DFT results

crystal	system	functional	remark	energy of the transition state relative to the neutral passivated site alone and H2 in the gas [eV]
dangling bond on an As atom back-bonded to two Ga atoms close to the As-terminated GaAs(001)/Al2O3 interface	0.7 Å into the GaAs from interface 1, the upper As-terminated (001) face of GaAs against Al2O3, total charge 0, reaction: As-H + H′2 → As-H′ + HH′	HISS	one path at one site in one model; an end point may not be fully relaxed; more than one step, with one saddle converged; not checked against measurements	1.71